[LAK on r²SCAN geometries] gallium zinc oxide (amorphous, 2 Ga per 1 Zn), O atom (bonded to 2 Ga and 1 Zn; 3.24 Å from the defect) at an O vacancy with two H 3.4 and 5.8 Å away (charge +2; as one H on metal and a hydroxyl; the missing O was bonded to 2 Ga and 1 Zn; the metals nearest to the vacant site are Ga at 1.7 Å, Ga at 2.0 Å, Zn at 2.2 Å, Ga at 3.3 Å and Zn at 3.4 Å) (remark: such values missed their lab check; a learned potential made the glass; includes a lasting rearrangement of the glass): C_Q(¹⁷O) = 5.50 MHz
[r²SCAN+rVV10] α-cristobalite SiO2(101) with a surface NH2 density of 4.9 nm⁻², etch step (*O)3SiF + HF(g) + NH3(g) → (*O)2SiF2 + *OH + NH3(g) (HF breaking the Si-O back bond, with NH3 as the proton's relay), in-plane cell area of 1.63 nm² (remark: the surface is metastable, as it has a lower form): d(Si–F) of the new bond in the product = 1.58 Å, d(O–H) of the new bond in the product = 0.97 Å
[PBEsol ΔSCF on r²SCAN+rVV10 geometries] AlN(0001), with three F for every four top Al atoms, C atom (bonded to 3 H and C) of intact adsorbed EtSH, coverage 1.00 per nm² (remark: not checked against measurements; the slab has an unscreened polarization field; a bond of the surface opens): C 1s CLS (reference: C bonded to 3 H and C in gas-phase C2H5SH) = 0.45 eV
[HSE06] β-trisilicon tetranitride, substitutional Tc impurity at the Si site (TcSi), charge +1, spin 1, about Cs symmetry, nucleus: Tc with 4 N at 1.83 to 1.92 Å, part of the defect and with the most spin: spin density integrated over the atom's Voronoi cell = 1.388 electrons, s-projected spin magnetization within the atom's PAW sphere = 0.006 electrons, PAW-sphere p spin population of the atom = 0.002 electrons, integrated d spin density inside the atomic PAW sphere = 1.316 electrons
[RPBE] Hf diffusion along the [1-100] symmetric tilt boundary with a (11-22) boundary plane in hcp Ru (remark: the same calculation in r2SCAN missed its lab check): relative energy of substitutional Hf, referenced to the most stable Hf state there = 0.00 eV, relative stability of the Hf_Ru–V_Ru pair (energy above the most stable Hf state there) = 1.58 eV
[r²SCAN] diamond cubic Si (Fd-3m), As on Si's site next to interstitial Si, net spin 0 μB at charge +3 and 1 μB at charge +2 (remark: one charge is never the lowest (negative U); the pair isn't bound at some charges; one charge would lose its carrier to a band; such values missed their lab check): structural relaxation energy of the q = +3 state from the atomic positions of the q = +2 state = 0.33 eV, Huang–Rhys S of the final charge state +3 after a vertical transition at the geometry of charge state +2 = 16, accepting-mode phonon energy ħΩ for charge state +3, along the +3/+2 configuration coordinate = 20 meV, structural relaxation energy of the q = +2 state from the atomic positions of the q = +3 state = 0.21 eV, Huang–Rhys S of the final charge state +2 after a vertical transition at the geometry of charge state +3 = 10, accepting-mode phonon energy ħΩ for charge state +2, along the +3/+2 configuration coordinate = 20 meV
[r²SCAN] hafnon (hafnium orthosilicate), defect pair of a substitutional Al impurity at the Si site and a missing O atom (AlSi–VO), charge 0, Cs symmetry, local vibrational mode: the highest of 2, in a phonon gap: proportion of the vibrational mode's kinetic energy carried by an O neighbour 1.72 Å away from the Al of the defect (greater share of 2 such neighbours) = 0.30, proportion of the vibrational mode's kinetic energy carried by an O neighbour 1.72 Å away from the Al of the defect (lesser share of 2 such neighbours) = 0.30, mode kinetic energy fraction on the defect Al = 0.21, angle between the c axis and the displacement of the defect Al atom = 89 degrees
[r²SCAN] ordered Hf0.5Zr0.5O2 (No. 7), defect pair of a substitutional W impurity at the Hf site and a substitutional Y impurity at the Zr site (WHf–YZr), ordered alloy, lowest-energy configuration for each charge state (remark: not checked against measurements): relaxation volume at charge +1, Fermi level at the top of the valence band = 2.7 Å³, relaxation volume at charge +1, Fermi level at the bottom of the conduction band = 4.8 Å³, rate of change of the formation energy with equibiaxial tensile strain in (001), charge +1, Fermi level at the top of the valence band = -60 meV/%, formation energy change per unit tensile strain under [100] uniaxial stress, q = +1, EF at the valence band maximum = -49 meV/%
[LAK on r²SCAN geometries] GaSb (F-43m) with Ge on 3.12% of the Ga sites (5.5×10²⁰ cm⁻³), periodic array of neutral dopants, at the undoped r2SCAN+rVV10 lattice, no spin-orbit coupling (remark: not checked against measurements): root-mean-square matrix element for electron scattering by dopants, multiplied by the cell volume, at wavevector transfer 0.89 Å⁻¹ and 0.14 eV from the band edge = 140 eV Å³
[ωB97M-V/C-PCM//B3LYP-D4] Si–O bond breaking by HF2⁻ in aqueous solution for Si(CH2NH2)(OH)2–OSiH3, a cluster model of a low-k dielectric film or silane monolayer, explicit solvation by 3 further H2O, 1 mol dm⁻³ etchant, by an associative mechanism (remark: this method missed its lab check): G(reactant complex) − G(separated reactants) at 25 °C = -12.5 kJ/mol, Gibbs free energy of the first transition state (Si-F bond formation) relative to the separated reactants at 25 °C = 10.0 kJ/mol, free energy of the adduct intermediate relative to the isolated reactants at 25 °C = -8.5 kJ/mol, relative free energy of TS2 at 25 °C (Si-O cleavage, separated reactants taken as zero) = 30.7 kJ/mol, ΔG of the product complex vs. separated reactants (25 °C) = 5.6 kJ/mol
[rev-vdW-DF2] reaction Ir(cyclo[CCHCHCHCH])* → Ir* + cyclo[CCHCHCHCH]* on Si-terminated IrSi(011) (axes b < a < c) precovered with 15.3 Si per nm², A = 1.57 nm² (remark: this method missed its lab check on clean surfaces' barriers; the surface itself rearranges; an adsorbed state may be short-lived; the saddle has no imaginary mode on a rigid slab; the layer is metastable): Ea,rev (from separately adsorbed products) = 1.51 eV
[RPBE//rev-vdW-DF2] step from cyclo[CCH2CH2CHCCH2CHCH]* and O* (initial state) to cyclo[CCH2CHCHCCH2CHCH]* and OH* (final state) on the Rh(100) facet (remark: not checked against measurements): energy change of the surface reaction, each species adsorbed on its own = -0.17 eV
[DD-RSH-CAM] triclinic ordered GeSe0.75S0.25 (No. 2), substitutional C impurity at the Se site (CSe), atomically ordered alloy, substitution at the 2i Wyckoff site, 3 neighbouring Ge atoms, average site–Ge distance 2.57 Å (remark: may be too deep; a less sure level): (-/0) defect level above the top of the valence band = 0.19 eV
[harmonic transition-state theory on RPBE//rev-vdW-DF2] surface reaction Si3H8* → SiH3SiH2SiH2* + H* on silicon-terminated CoSi2(111) precovered with 3.4 acac/nm², 1.49 nm² cell, acac: acetylacetonate (remark: the layer has a lower arrangement that the search missed; the reactant is unbound in this method, so this means little): log10 of the rate constant of the forward reaction in s⁻¹ at 200 °C = -14.7, log10 of the rate constant of the forward reaction in s⁻¹ at 300 °C = -10.2, log10 of the rate constant of the forward reaction in s⁻¹ at 400 °C = -7.0
[rev-vdW-DF2//r²SCAN+rVV10] bare amorphous Al2O3, etch step *AlCl2 + HCl(g) → *AlCl2-Cl + H (on 1 O) (HCl splitting its H-Cl bond; once the site has reacted with 2 HCl), at a site with one Al that starts bonded to O at 1.84, O at 1.87, O at 1.90, Cl at 2.12 and Cl at 2.39 Å, 1.11 nm² cell (remark: not checked against measurements; one patch of a glass that a learned potential made): adsorption energy ΔE_ads of the unreacted species (more negative = more strongly bound) = -0.77 eV, reaction energy from separated reactants to product = -0.95 eV
[r²SCAN] amorphous In-Zn oxide (In:Zn = 2:1), O atom (bonded to 3 In; to 3 In and 1 Zn without the defect; 3.33 Å from the defect) at interstitial H (charge -1; as H on metal; nearest metals Zn at 1.6 Å, Zn at 2.4 Å, In at 2.7 Å, In at 3.3 Å and In at 3.4 Å) (remark: such values missed their lab check; a learned potential made the glass; usually not the lowest form at this charge; the sign means little, as η is near 1): C_Q(¹⁷O) = -3.62 MHz, asymmetry parameter of the nuclear quadrupole interaction = 0.94
[r²SCAN+rVV10] Ta2O5 (amorphous), reaction Ta-O + HCl → Ta-Cl + H-O of one molecule with one Ta-O bond, for one 1.89 Å Ta–O bond chosen for its low-energy transition state, attacked Ta coordinated by 5 O, leaving O by 2 Ta, Ta–O–Ta angle 160° (remark: this method missed its lab check on reaction energies; a learned potential made the glass; the search is unsure in glasses with a metal; the attacked bond doesn't fully break): ΔGr (T = 25 °C, pi = 1 bar for every gas) = 0.61 eV, ΔGr (T = 400 °C, pi = 1 bar for every gas) = 1.21 eV, ΔGr (T = 900 °C, pi = 1 bar for every gas) = 1.98 eV
[r²SCAN+rVV10//rev-vdW-DF2] reaction Hf(N(CH3)2)3(NH3)(Cp)* → Hf(HN(CH3)2)(N(CH3)2)2(NH2)(Cp)* on Hf/N-terminated HfN(100) (remark: this method puts whole depositions too far uphill): energy change of the surface reaction, each species adsorbed on its own = -0.89 eV
[GGA-PBEsol] zinc-blende GeSi (F-43m), Co on Si's site, ordered model, neutral, 1 unpaired electron (remark: rough, as its electronic state depends on the k-points): on-site force constant of Co along the softest direction = 12.1 eV/Å², on-site force constant of Co along the intermediate principal axis = 12.1 eV/Å², on-site spring constant k_max of cobalt in the direction of greatest stiffness = 14.1 eV/Å²
[PBEsol on HSE06 geometries] 4H-carborundum (No. 186), substitutional Sc impurity at the Si site (ScSi), 4H polytype, charge 0, spin 1/2, on the quasi-cubic site of Si, about Cs symmetry, nucleus: C with 4 Si at 1.87 to 1.89 Å, 2.95 Å from the atom with the most spin, mean of 2 alike: isotropic ¹³C hyperfine coupling constant = 2.00 MHz, dipolar part of the ¹³C hyperfine interaction, (A∥ − A_iso)/2 = 2.12 MHz, spin density integrated over the atom's Voronoi cell = 0.018 electrons
[RPBE//rev-vdW-DF2] Co(CH2CHCH2)(CO)3 adsorbed on Co/Si-terminated CoSi(100) precovered with 5.1 CH3 per nm², 1.56 nm² cell (remark: the same calculation in rev-vdW-DF2 missed its lab check on clean surfaces; an adsorbed state may be short-lived): ΔΔE_ads vs. clean surface (positive = weaker binding) = 1.06 eV
[optB88-vdW//rev-vdW-DF2] CH3N(CH3)CH2CH2NCH3 on Al-terminated Ni2Al3(10-11) (remark: the same calculation in rev-vdW-DF2 missed its lab check): formation energy w.r.t. CH4(g) + NH3(g) + H2(g) = 2.62 eV
[r²SCAN] orthorhombic hafnium disilicide (No. 63), freestanding (010) thin film (t = 2.43 nm), 16 atomic layers, Si termination top and bottom, bulk-truncated d12(Si–Hf) = 2.10 Å, 300 K, I ∥ [001], site-projected within atomic spheres: ballistic conductance projected onto layer 7 from the top (Hf), normalised to the total = 7.0 %, ballistic conductance projected onto layer 8 from the top (Si), normalised to the total = 1.6 %
[r²SCAN] amorphous phase of In-Ga-Zn-O with 1:4:1 cation stoichiometry, O atom (bonded to 3 Ga; to 4 Ga without the defect; 3.66 Å from the defect) at an O vacancy holding two H (charge +2; as one H on metal and a hydroxyl; the missing O was bonded to 1 In, 1 Ga and 1 Zn; nearest metals Ga at 2.0 Å, In at 2.2 Å, Zn at 2.2 Å, Ga at 3.2 Å and Ga at 3.8 Å) (remark: not checked against measurements; a learned potential made the glass; without the cell's charged background, about 0.2 eV higher per unit of positive charge; with the core hole its sign may differ): ΔEB(O 1s, initial state) with respect to the pristine-film O average = 0.58 eV, initial-state ΔBE(O 1s) vs. the same atom without the defect = 0.28 eV